compound & system & functional & remark & (φ_n^top − φ_n^bottom)/e at zero displacement field [V] \\
\hline
TiN/AlN/TiN stack in short circuit ((0001)-oriented wurtzite film, Ti-terminated (111) electrodes) & 8 cation planes thick, rock-salt TiN strained to fit the film, abrupt single-domain model, with 1/3 N removed for each outermost cation at its top interface & RPBE on r²SCAN+rVV10 geometries & not checked against measurements; sensitive to spin; such voltages were far off in lab checks, mostly with the wrong sign & -0.72 \\